Computed values

## clean tungsten (110) surface, reaction SiMe2(nOct)(NMe2) → SiMe2(nOct)* + NMe2* (SiMe2(nOct)(NMe2) = (dimethylamino)dimethyl(octyl)silane), simulation cell cross-section 1.48 nm²
r2SCAN+rVV10 results
remark: not checked against measurements
reaction energy from the separated reactants to the adsorbed products, with the surface annealed: -3.42 eV

## zinc-blende Si0.5Ge0.5, silicon vacancy (V_Si), an ordered alloy, charge -3, spin 1/2, about C2v symmetry, nucleus: Ge with 4 Si at 2.40 to 2.41 Å, 4.16 Å from the atom with the most spin, mean of 4 alike
r2SCAN on HSE06 geometries results
atomic spin population (Voronoi partitioning): 0.017 electrons

## MoF6/fluorinated m-HfO2(-111) (18.3 F nm⁻²), adsorbed as the whole molecule, 0.76 per square nanometre
RPA+rSE@PBEsol//r2SCAN+rVV10 results
remark: not checked against measurements; the surface is metastable, as it has a lower form; a bond of the surface opens
adsorption energy E_ads (negative = exothermic): -0.52 eV

## 4H-silicon carbide, silicon-site ruthenium (Ru_Si), site 2b, first coordination shell 4 × C, average site–C distance 1.89 Å
DD-RSH-CAM results
photoluminescence linewidth at room temperature for recombination of a conduction-band electron with the defect in charge state +1: 0.37 eV

## gas-phase dissociation V(NEtMe)3⁺ (rearranged) → V(NEtMe)2 + NEtMe⁺ (rearranged)
ωB97M-V//ωB97X-D3(BJ) results
remark: not checked against measurements
0 K dissociation energy: 2.35 eV

## aqueous oxidation of the Si-Si bond of Si(OH)3-SiH3 (a cluster model of silicon) by H2O2 with F⁻, extra explicit H2O: 3, etchant: 1 M and preassociated, oxidation: multistep
DLPNO-CCSD(T)/CBS//B3LYP-D4 plus ωB97M-V/SMD solvation results
remark: this method missed its lab check
relative Gibbs energy of the pre-reactive complex (25 °C, separated reactants as zero): 7.2 kJ mol⁻¹
ΔG(separated reactants → TS1) for Si-O formation with 2 H transfers at 25 °C: 68.5 kJ mol⁻¹
free energy of the adduct intermediate relative to the isolated reactants at 25 °C: 55.4 kJ mol⁻¹
ΔG(TS2) vs. separated reactants (Si–O formation, Si–Si and O–O scission, H transfer, 25 °C): 68.9 kJ mol⁻¹
ΔG(separated reactants → product complex) at 25 °C: -551.3 kJ mol⁻¹

## amorphous Al2O3 with 7.2 OH/nm², reaction [C6H6N]* + Mo(MeCp)(CO)2(NO) → [C6H6N]Mo(MeCp)(CO)(NO)* + CO (Mo(MeCp)(CO)2(NO) = dicarbonyl(methylcyclopentadienyl)(nitrosyl)molybdenum) at a full inhibitor layer of aniline (bound by aniline + OH* → C6H6N* + H2O; 4.5 per nm²), less one molecule per cell,, simulation cell cross-section 1.11 nm²
HSE06-D3(BJ)//r2SCAN+rVV10 results
remark: not checked against measurements; an unconfirmed saddle; one patch of a glass that a learned potential made; the slab has a lower form
apparent activation energy relative to the separated reactants: 1.56 eV
E_TS − E_IS, with the adsorbed state as initial state (IS): 2.24 eV

## gas-phase reaction Al(N(CH3)2)2(EtCp) → Al(N(CH3)2)(EtCp) + N(CH3)2
PBE0-D3(BJ) results
remark: not checked against measurements
ΔH_r(T = 298 K): 335.0 kJ mol⁻¹
reaction entropy change, ΔS_r, at 298 K and 1 bar: 211 J/(mol K)

## amorphous In-Ga-Zn oxide (In:Ga:Zn = 1:1:2), O atom (neighbours Ga at 1.82 Å (which has 4 O), Zn at 1.89 Å (3 O), In at 2.11 Å (6 O)), defect-free, quenched sample 4, 1 eV broadening, energy scale calibrated to ZnO's measured peak
LAK with a full core hole on r2SCAN geometries results
remark: not checked against measurements; a learned potential made the glass
maximum cross-section σ_max of the 1st of 3 O K-edge absorption peaks: 0.85 Mb
cross section at the 2nd of 3 maxima in the O K-edge NEXAFS: 0.68 Mb
O K-edge NEXAFS cross section at the 3rd of 3 maxima: 0.77 Mb

## Si(110):H with one H bonded to each outermost Si, reaction Si-H* + SiMe3(NMe2) → Si-SiMe3* + HNMe2 (ligand exchange on a hydrogen-ended surface), periodic surface cell, 1.25 nm²
RPBE//r2SCAN+rVV10 results
remark: not checked against measurements
surface reaction barrier from the adsorbed reactant, E_act: 2.04 eV
TS energy vs. separated reactants: 2.28 eV
E_a,rev (from adsorbed products): 1.39 eV
energetic span δE, max(E_j − E_i) with state j after state i, desorption included: 2.28 eV

## free pair of neutral boron and rubidium atoms, unrestricted formalism, lowest electronic state obtained
scalar-relativistic ωB97M-V results
remark: unlike r2SCAN's
net number of unpaired electrons at 0.125 Å: 2
net number of unpaired electrons at 0.15 Å: 2
net number of unpaired electrons at 0.2 Å: 0.00
net number of unpaired electrons at 0.25 Å: 0.00
net number of unpaired electrons at 0.3 Å: 0.00

## gas-phase reaction Ru(MeCp)(dmpd) + H2 → Ru(MeCp)H + Hdmpd, dmpd: 2,4-dimethylpentadienyl
PBE0-D3(BJ) results
transition-state imaginary wavenumber (magnitude): 1627 cm⁻¹
d‡(H···H), breaking bond: 1.029 angstrom
internuclear distance of the partially broken Ru-C bond in the activated complex: 3.430 angstrom
r‡(C···H), forming: 1.458 angstrom
r‡(Ru···H), forming: 1.712 angstrom